DFT results

zinc indium gallium oxide (ZnInGaO4) in R3m, Ce atom occupying a Zn lattice site (CeZn), ordered model, charge +2 / hybrid DFT (HSE06) (remark: its small supercell probably lowers the symmetry) / on-site force constant of Ce along the softest direction: 20.2 eV/Å² / intermediate principal value of the onsite force-constant tensor Φii of the cerium atom: 20.4 eV/Å² / maximum principal value of the onsite force-constant tensor Φii of the cerium atom: 25.3 eV/Å²